## rhombohedral F6MnNi (space group R-3), Ti-for-Mn substitution, 1 in 4
PBE0 results
computed widest gap near the Fermi level: 4.249 eV
computed gap between filled and empty levels: 4.249 eV
net spin moment of the cell: 17 μB
largest spin moment on one atom: 2.945 μB

## monoclinic AlInSe2 (space group Cc), S-for-Se substitution (site 2 of 2), 1 in 16
DD-PBE0 results
computed widest gap near the Fermi level: 1.154 eV
computed gap between filled and empty levels: 1.154 eV

## Ge (space group P42/mnm), (101) surface, 9.7 Å film, hydrogen-capped
LDA results
computed band gap: 1.54 eV

## trigonal GeSn (space group P3m1), neutral native Sn interstitial, 36-atom cell
PBEsol results
remark: doubtful: the cell, or its vacuum, may be too small for this result
density of states within about 0.4 eV of the Fermi level: 0.281 states/eV per atom

## tetragonal MoNb14Ta (space group P4/mmm), neutral Mo antisite on the Nb site (site 4 of 5), 32-atom cell
HSE06 results
density of states within about 0.4 eV of the Fermi level: 1.085 states/eV per atom

## Mg3RuZn8 (space group P3m1), neutral Mg vacancy (next to 4 Mg and 12 Zn), 36-atom cell, from the pure elements
r2SCAN results
defect formation energy: 1.38 eV

## SrAgCuSi2 (space group I-4m2), Zn substituting for Si, 1 in 10
r2SCAN+rVV10+SOC results
density of states within about 0.4 eV of the Fermi level: 0.333 states/eV per atom

## orthorhombic GeHfO8SiSn (space group Imm2)
SevenNet-l3i5 (machine-learned potential) results
energy of formation: -2.24 eV/atom

## monoclinic Ba2Cu2Sc2Se3Te3 (space group Cm)
PBEsol results
energy of formation: -1.32 eV/atom

## monoclinic F2O4Pb2S (space group C2/c), (001) face, 12.3 Å film
LDA results
ionization energy: 5.88 eV

## cubic Ag5Sc (space group F-43m)
MS-PBEl results
remark: doubtful: it includes the strain energy of another functional's geometry
energy of formation: -0.11 eV/atom

## hexagonal PbSe2Zn (space group P6_3mc), isolated sheet, 1 layer
r2SCAN+rVV10 results
energy of formation: -0.44 eV/atom